Task: estimate the PBE+D3(BJ) result for a sheet of Hf₂ZrSe₆ (C2/m) (1 monolayer).
Answer: formation energy -1.22 eV/atom